First-principles data

amorphous InGaZnO$_4$ bearing 6.9 OH groups per square nanometer, surface O atom (bonded to H and 2 Zn, and to Si of the adsorbate; 1.7 Å below the adsorbate-free surface's top heavy atom) beside intact adsorbed SiCl4, θ = 0.86 nm⁻² | r2SCAN ΔSCF on r2SCAN+rVV10 geometries (remark: its lab check passed, but had no case like this; one small patch, and a learned potential made the glass; the surface is metastable, as it has a lower form; at best metastable, as a reacted form is lower) | O 1s BE (vs. E$_{vac}$ of the adsorbate-free surface, one-point calibration to experiment): 537.51 eV | O 1s BE shift from the substrate signal: 2.96 eV | O 1s core-level shift excluding final-state screening, relative to the same line of the substrate: 1.78 eV | final-state term of ΔE$_B$(O 1s) relative to the substrate peak: 1.18 eV